Computed values

ωB97X-D3(BJ) predicts that gaseous TaHCl4⁻ (doublet, anion of: tetrachlorohydridotantalum) has a maximum Cl-Ta-H angle of 112 degrees.